Simulation summary

Mg4Au3As(10-10) (space group R-3m), slab thickness = 5.3 Å by PBEsol → work function 4.22 eV
Pt4NiCu5, (100) film, about 13 Å thick (on the ordered crystal's own axes), with Ru for the outermost Cu by PBEsol → work function 4.90 eV
Ni2SnTe2 (space group P6_3/mmc), two-dimensional (2D) nanosheet, 2L by rev-vdW-DF2 → work function 5.08 eV
V8N(100) (space group P4_2/mnm), slab thickness = 12.9 Å by r2SCAN → work function 4.77 eV
TaCo6Al5(010) (space group Cmmm), slab thickness = 18.3 Å by PBEsol → work function 4.98 eV
Zr2Pt2Ga(100) (space group C2/c), slab thickness = 17.7 Å by HSEsol → work function 3.94 eV
ordered PtS0.5Se1.5, P substitutional on Se (PSe) (site 2 of 2) in a sheet, 1 out of 12 by mTASK (remark: doubtful) → work function 5.36 eV
TiW3 (space group Immm), (010) surface, 6.6 Å film by r2SCAN → work function 4.83 eV
LaYAgCu, slab cut parallel to the (110) plane, about 8 Å thick, with gold in place of the outermost silver by MS1 → work function 2.96 eV
WPt2, (010) film, about 8 Å thick, with Ir for the outermost Pt by PBEsol → work function 5.13 eV
CaMg5Cu2(010) (space group Immm), slab thickness = 12.3 Å by HSE12s → work function 3.38 eV
IrRh3, (111) film, about 11 Å thick, with Co for the outermost Ir by LDA → work function 5.43 eV
Hf2Sn2PtSe10, As substitutional on Se (AsSe) (site 3 of 10) in a sheet, dopant: As, 10% by HSE06 (remark: doubtful) → work function 5.82 eV
HfN (hafnium(III) nitride) (space group P6_3/mmc), (10-10)-oriented surface, slab thickness = 10.8 Å by PBEsol → work function 3.81 eV [measured: HfN (Fm-3m): work function = 3.7 eV]
YGe (space group I41/amd), (001) surface, 21.3 Å film by LDA → work function 2.99 eV
Sc4FeTe(001) (space group C2/c), slab thickness = 10.1 Å by r2SCAN → work function 3.27 eV
SrAuCuGe2(100) (space group I-4m2), slab thickness = 10.9 Å by HSEsol → work function 4.02 eV
Ta2Ru3Al(101) (space group P4/mmm), slab thickness = 11.8 Å by r²SCAN+SOC → work function 3.74 eV
LaPtGe3(110) (space group P2/m), slab thickness = 12.0 Å by PBEsol → work function 3.81 eV
Ti5VGa6 (space group Immm), (001) surface, 11.7 Å film by HSE06 → work function 4.11 eV
MoAs2 (molybdenum diarsenide) (space group C2/m), (010)-oriented surface, slab thickness = 4.9 Å by HSE06 → work function 4.79 eV
Ti4AlC2S(11-20) (space group P-6m2), slab thickness = 7.8 Å by PBEsol → work function 3.45 eV
BaPd2InGe(100) (space group P4/nmm), slab thickness = 9.0 Å by r²SCAN+D3(BJ)-ATM → work function 3.32 eV
W2Mo, (101) film, about 12 Å thick ({310} on the underlying cubic axes), with Ta for the outermost W by HSE06 → work function 3.87 eV